Calculated properties

HSE gives carbon substituting for silicon with added hydrogen close to the interface of SiO<sub>2</sub> with the (0001) and (000-1) faces of 4H-SiC (interface 2 (SiO<sub>2</sub> on the carbon face, (000-1), of 4H-SiC), 1.4 Å into the 4H-SiC) (remark: one site in one model; one charge is only metastable; includes a wider rearrangement of the stack; its depth differs with its charge; this method missed its lab check) an E(+2/+1) − E<sub>V</sub> in terms of the 4H-SiC valence band edge of -0.46 eV.

HSE predicts that an O vacancy–F complex in the interface region of Al<sub>2</sub>O<sub>3</sub> on 4H-SiC(0001) (0.8 Å into a-Al<sub>2</sub>O<sub>3</sub> from interface 1 (a-Al<sub>2</sub>O<sub>3</sub> on Si-face (0001) 4H-SiC)) (remark: one site in one model; the glass itself may hold the carrier; includes a wider rearrangement of the stack; this method missed its lab check) has an E(+1/-1) − E<sub>V</sub> in terms of the 4H-SiC valence band edge of 2.95 eV.